First-principles data

Ag<sub>2</sub>CdGeS<sub>4</sub> (I-42m), manganese-on-silver substitution, 1 in every 8 substituted
functional: DFT (PBEsol)
remark: doubtful: the moment doesn't fit the electron count, so bands are partly filled on this k-mesh
net spin moment of the cell: 4.222 μB
largest spin moment on one atom: 3.783 μB